We ran DFT-r2SCAN on orthorhombic ordered Sr0.5Ca0.5HfO3 in Pmc2_1 and found that its E_f is -3.6 eV/atom.
We ran r2SCAN+U on MgMnGaO4 in P4122 and found that its E_f is -2.4 eV/atom.
When YAlCO in R-3m is calculated with DFT-r2SCAN, the E_f is -1.8 eV/atom.
When orthorhombic Sr2ZnBiSb in Cmc2_1 is calculated with r2SCAN+rVV10, the E_f is -0.9 eV/atom.
When rhombohedral Sc4PdAu2Zn in R-3m is calculated with DFT-r2SCAN, the E_f is -0.8 eV/atom.
When tetragonal ScNiAl5 in P4/mmm is calculated with DFT-r2SCAN, the E_f is -0.5 eV/atom.
When Co2SnTa4Se12 in C2/m is calculated with r2SCAN+rVV10, the E_f is -0.7 eV/atom.
When orthorhombic Li3AgSe2 in Ibam is calculated with DFT-r2SCAN, the E_f is -1.1 eV/atom.